* A-type lanthanum sesquioxide, oxygen divacancy (VO–VO), charge -2, spin 1, on the O site with 6 La at a mean 2.73 Å and the O site with 4 La at a mean 2.39 Å, about Cs symmetry, nucleus: La with 6 O at 2.41 to 3.05 Å, with the most spin: HSE06 (remark: hardly checked against measurements for such a metal; the orbital term is left out, and may be large; the isotropic part lacks core polarization) principal ¹³⁹La hyperfine value (smallest in size) 153 MHz, principal ¹³⁹La hyperfine value (middle in size) 162 MHz, principal ¹³⁹La hyperfine value (largest in size) 180 MHz